ZrO2:Ge (Pca2₁, Ge on 6.25% of cation sites), polar-phase (111) in-plane lattice, ε∥ = -2%, this phase in its lowest-energy epitaxial orientation, single quasirandom Zr30Ge2O64 supercell; DFT-PBEsol (remark: not checked against measurements); energy relative to the polar Pca21 film: -0.6 meV per formula unit
Hf0.5Zr0.5O2:Si (Pca2₁, Si on 6.25% of cation sites), polar-phase (111) in-plane lattice, ε∥ = 0%, this phase in its lowest-energy epitaxial orientation, single quasirandom Hf15Zr15Si2O64 supercell; DFT-r2SCAN (remark: not checked against measurements); energy relative to the polar Pca21 film: 0.0 meV per formula unit
Al-doped antipolar orthorhombic Pbca HfO2 with 6.25% Al on the cation sites and 1.56% charge-compensating O vacancies on the O sites, polar-phase (001) in-plane lattice, ε∥ = -1%, this phase in its lowest-energy epitaxial orientation, single quasirandom Hf30Al2O63 supercell; DFT-r2SCAN (remark: not checked against measurements); energy relative to the polar Pca21 film: -4.1 meV per formula unit
HfO2, polar orthorhombic phase (Pca21), film constrained in plane to the (001) net of the polar phase, biaxially strained by -1%, in its own energetically favored orientation; DFT-PBEsol (remark: not checked against measurements); energy relative to the polar Pca21 film: 0.0 meV per formula unit
ZrO2:Ce (Pca2₁, Ce on 6.25% of cation sites), polar-phase (111) in-plane lattice, ε∥ = 0%, this phase in its lowest-energy epitaxial orientation, single quasirandom Zr30Ce2O64 supercell; DFT-r2SCAN (remark: not checked against measurements); energy relative to the polar Pca21 film: 0.0 meV per formula unit
O-deficient, Sc-doped monoclinic Hf0.5Zr0.5O2 (P21/c), 6.25% of cation sites holding Sc and 1.56% of O sites empty for charge neutrality, polar-phase (001) in-plane lattice, ε∥ = -1%, this phase in its lowest-energy epitaxial orientation, single quasirandom Hf15Zr15Sc2O63 supercell; DFT-PBEsol (remark: not checked against measurements); energy relative to the polar Pca21 film: -44.9 meV per formula unit
Pca2₁ Hf0.5Zr0.5O2 with 6.25% Gd on cation sites, compensated by vacancies on 1.56% of O sites, polar-phase (111) in-plane lattice, ε∥ = 0%, this phase in its lowest-energy epitaxial orientation, single quasirandom Hf15Zr15Gd2O63 supercell; DFT-PBEsol (remark: not checked against measurements); energy relative to the polar Pca21 film: 0.0 meV per formula unit
Ti-doped monoclinic HfO2 (P21/c) with 6.25% of cation sites substituted, polar-phase (111) in-plane lattice, ε∥ = -3%, this phase in its lowest-energy epitaxial orientation, single quasirandom Hf30Ti2O64 supercell; HSE06 on r²SCAN+rVV10 geometries (remark: not checked against measurements; the monoclinic phase is strongly distorted); energy relative to the polar Pca21 film: -64.7 meV per formula unit
Ba-doped antipolar orthorhombic Pbca ZrO2 with 3.12% Ba on the cation sites and 1.56% charge-compensating O vacancies on the O sites, polar-phase (001) in-plane lattice, ε∥ = +3%, this phase in its lowest-energy epitaxial orientation, single quasirandom Zr31BaO63 supercell; r²SCAN+rVV10 (remark: not checked against measurements); energy relative to the polar Pca21 film: -33.4 meV per formula unit
monoclinic (P21/c) ZrO2 with Al on 6.25% of the cation sites and compensating vacancies on 1.56% of the O sites, clamped to the polar phase's (001) plane at -2% biaxial strain, in its own lowest orientation, one quasi-random Zr30Al2O63 cell; DFT-r2SCAN (remark: not checked against measurements); energy relative to the polar Pca21 film: -33.0 meV per formula unit
O-deficient, Al-doped monoclinic Hf0.5Zr0.5O2 (P21/c), 6.25% of cation sites holding Al and 1.56% of O sites empty for charge neutrality, polar-phase (001) in-plane lattice, ε∥ = +2%, this phase in its lowest-energy epitaxial orientation, single quasirandom Hf15Zr15Al2O63 supercell; r²SCAN+rVV10 (remark: not checked against measurements); energy relative to the polar Pca21 film: -63.1 meV per formula unit
monoclinic (P21/c) Hf0.5Zr0.5O2 with Ce on 6.25% of the cation sites, clamped to the polar phase's (111) plane at +3% biaxial strain, in its own lowest orientation, one quasi-random Hf15Zr15Ce2O64 cell; DFT-r2SCAN (remark: not checked against measurements); energy relative to the polar Pca21 film: -44.1 meV per formula unit
polar orthorhombic (Pca21) ZrO2 with Sc on 6.25% of the cation sites and compensating vacancies on 1.56% of the O sites, clamped to the polar phase's (111) plane at 0% biaxial strain, in its own lowest orientation, one quasi-random Zr30Sc2O63 cell; DFT-r2SCAN (remark: not checked against measurements); energy relative to the polar Pca21 film: -0.3 meV per formula unit
(Y, Ta) co-doped monoclinic ZrO2 (P21/c) with 6.25% Y and 6.25% Ta on the cation sites, polar-phase (001) in-plane lattice, ε∥ = -2%, this phase in its lowest-energy epitaxial orientation, single quasirandom Zr28Y2Ta2O64 supercell; DFT-PBEsol (remark: not checked against measurements); energy relative to the polar Pca21 film: -36.2 meV per formula unit
ZrO2 with the antipolar Pbca structure, film constrained in plane to the (111) net of the polar phase, biaxially strained by 0%, in its own energetically favored orientation; HSE06 on r²SCAN+rVV10 geometries (remark: not checked against measurements); energy relative to the polar Pca21 film: -6.4 meV per formula unit
antipolar Pbca-HfO2 with 6.25% of the host cations replaced by cerium, polar-phase (001) in-plane lattice, ε∥ = +2%, this phase in its lowest-energy epitaxial orientation, single quasirandom Hf30Ce2O64 supercell; DFT-r2SCAN (remark: not checked against measurements); energy relative to the polar Pca21 film: -13.9 meV per formula unit
Ge-doped monoclinic Hf0.5Zr0.5O2 (P21/c) with 6.25% of cation sites substituted, polar-phase (001) in-plane lattice, ε∥ = -3%, this phase in its lowest-energy epitaxial orientation, single quasirandom Hf15Zr15Ge2O64 supercell; DFT (LDA) (remark: not checked against measurements); energy relative to the polar Pca21 film: -48.6 meV per formula unit
Pca2₁ Hf0.5Zr0.5O2 with 3.12% Ca on cation sites, compensated by vacancies on 1.56% of O sites, polar-phase (111) in-plane lattice, ε∥ = 0%, this phase in its lowest-energy epitaxial orientation, single quasirandom Zr16Hf15CaO63 supercell; DFT (LDA) (remark: not checked against measurements); energy relative to the polar Pca21 film: 0.0 meV per formula unit
monoclinic (P21/c) ZrO2 with Ti on 6.25% of the cation sites, clamped to the polar phase's (001) plane at +2% biaxial strain, in its own lowest orientation, one quasi-random Zr30Ti2O64 cell; DFT-r2SCAN (remark: not checked against measurements); energy relative to the polar Pca21 film: -77.0 meV per formula unit
Sr-doped, O-deficient tetragonal HfO2 (P42/nmc) with Sr on 3.12% of cation sites and compensating vacancies on 1.56% of O sites, polar-phase (001) in-plane lattice, ε∥ = -2%, this phase in its lowest-energy epitaxial orientation, single quasirandom Hf31SrO63 supercell; HSE06 on r²SCAN+rVV10 geometries (remark: the same calculation in r2SCAN+rVV10 missed its lab check; the tetragonal cell is distorted, and is tetragonal only on average); energy relative to the polar Pca21 film: 41.4 meV per formula unit
La-doped, O-deficient tetragonal Hf0.5Zr0.5O2 (P42/nmc) with La on 6.25% of cation sites and compensating vacancies on 1.56% of O sites, polar-phase (001) in-plane lattice, ε∥ = -2%, this phase in its lowest-energy epitaxial orientation, single quasirandom Hf15Zr15La2O63 supercell; r²SCAN+rVV10 (remark: this method missed its lab check); energy relative to the polar Pca21 film: 18.8 meV per formula unit
antipolar Pbca-Hf0.5Zr0.5O2 with 6.25% of the host cations replaced by titanium, polar-phase (111) in-plane lattice, ε∥ = +3%, this phase in its lowest-energy epitaxial orientation, single quasirandom Hf15Zr15Ti2O64 supercell; r²SCAN+rVV10 (remark: not checked against measurements); energy relative to the polar Pca21 film: 19.6 meV per formula unit
Pca2₁ ZrO2 with 6.25% Gd on cation sites, compensated by vacancies on 1.56% of O sites, polar-phase (111) in-plane lattice, ε∥ = +1%, this phase in its lowest-energy epitaxial orientation, single quasirandom Zr30Gd2O63 supercell; DFT (LDA) (remark: not checked against measurements); energy relative to the polar Pca21 film: 0.0 meV per formula unit
Pca2₁ HfO2 with 3.12% Mg on cation sites, compensated by vacancies on 1.56% of O sites, polar-phase (001) in-plane lattice, ε∥ = -1%, this phase in its lowest-energy epitaxial orientation, single quasirandom Hf31MgO63 supercell; r²SCAN+rVV10 (remark: not checked against measurements); energy relative to the polar Pca21 film: 0.0 meV per formula unit